DFT results

Ba3 Cu2 Ga2 (space group C2/m)
functional: DFT-r2SCAN
formation energy: -0.21 eV per atom

Nb2Ga (space group I4/mcm)
functional: DFT-r2SCAN
reflectance (450 nm): 54 %
reflectance (550 nm): 55 %
reflectance (633 nm): 57 %
reflectance (650 nm): 58 %

C15 GdFe2 (space group Fd-3m)
functional: DFT-r2SCAN
states at the Fermi level per eV per atom of its element (Gd 5d): 0.45
states at the Fermi level per eV per atom of its element (Gd 4f): 0.009
states at the Fermi level per eV per atom of its element (Fe 3d): 0.66

Ag2 Al1 Bi1 Se4 (space group Pmn2₁)
functional: r²SCAN+rVV10
shear modulus: 10.2 GPa
Young's modulus: 28.2 GPa
Poisson ratio: 0.39
density: 5.95 g/cm³
hydrostatic bulk modulus: 34.0 GPa
universal anisotropy index: 1.6

Cu1 In5 S8 (space group P-42m)
functional: DFT-r2SCAN
volume: 24.9 Å³ per atom

BaRh2SnP (space group I4mm)
functional: DFT-r2SCAN
calculated band gap with spin-orbit coupling: 0.00 eV

Ag1 Ba2 Sb3 (space group Fmmm)
functional: r²SCAN+rVV10
mean Bader charge (Ba): 1.32 e
mean Bader charge (Ag): -0.42 e
mean Bader charge (Sb): -0.74 e

Au7Zn2Al (space group C2/c)
functional: DFT-r2SCAN
states at the Fermi level per eV per atom of its element (Au 5d): 0.076
states at the Fermi level per eV per atom of its element (Zn 3d): 0.006
states at the Fermi level per eV per atom of its element (Al 3p): 0.42

As1 Ca1 Cr1 O5 (space group P2₁2₁2₁)
functional: r²SCAN+U
electron mass (along c): 2.5 m_e
electron mass (along b): 2.7 m_e
electron mass (along a): 9.3 m_e

Pd1 Ru1 Sb2 Zr2 (space group I-42d)
functional: DFT-r2SCAN
energy above hull: 0.0 meV/atom
cohesive energy: 5.39 eV/atom
density: 8.29 g/cm³
formation energy with spin-orbit coupling: -0.912 eV/atom

BaI₂·2H₂O (space group C2/c)
functional: DFT-HSE06
calculated least direct gap: 4.84 eV
calculated band gap with spin-orbit coupling: 4.57 eV
calculated least direct gap with spin-orbit coupling: 4.57 eV

Au2 Pd3 (space group P2₁/m)
functional: DFT-r2SCAN
sizes of spin moments (with spin-orbit coupling, Pd): 0.00 μB
net spin moment (with spin-orbit coupling): 0.00 μB per formula unit

Al4 Au2 Sr3 (space group C2/m)
functional: DFT-r2SCAN
interband ε2 (3 eV): 8.1
interband ε2 (5 eV): 4.2

Cu5 Pt5 Y2 (space group Pmmm)
functional: DFT-r2SCAN
states at the Fermi level per eV per atom of its element (Y 4d): 0.34
states at the Fermi level per eV per atom of its element (Pt 5d): 0.25
states at the Fermi level per eV per atom of its element (Cu 3d): 0.11

Ag3 Cl7 Mn1 (space group Cm)
functional: DFT-HSE06
calculated band gap: 0.00 eV

Co4AgAl5 (space group P4/mmm)
functional: DFT-r2SCAN
bulk modulus: 156 GPa